DFT results

Task: estimate the rev-vdW-DF2 result for conversion of surface-bound cyclo[C(CHCH)CHCHCHCHCH] to cyclo[C(CCH)CHCHCHCHCH] by O adatoms, with OH* as co-product, on Mo(110) (remark: not checked against measurements).
Answer: surface reaction energy ΔE, each adsorbate in its own cell 0.48 eV

Task: estimate the r²SCAN on r²SCAN+rVV10 geometries result for the reaction Si-N + HBr → Si-Br + H-N of one molecule with one Si-N bond in glassy Si$_2$N$_2$O (for one 1.73 Å bond between the attacked Si (bound to 1 O, 3 N) and the leaving N (bound to 3 Si, at 93° and 156° to the bond), selected for a low-energy transition state) (remark: the same calculation in r2SCAN+rVV10 missed its lab check on reaction energies; a learned potential made the glass; the attacked bond doesn't fully break).
Answer: energy change on reaction, starting from the free gas and the gas-free glass (negative when favoured) 0.72 eV